Calculated properties

At the HSE06-D3(BJ)//r2SCAN+rVV10 level, a neutral S atom on Si's site in Si(110) surface covered with adsorbed hydrogen (1.25 nm² supercell) (remark: r2SCAN+rVV10 missed its lab check; its electronic state is in doubt) shows a segregation energy from the sixth atomic layer to the top atomic layer, with that site's H gone to the gas as ½ H2 (negative if favourable) of -1.34 eV.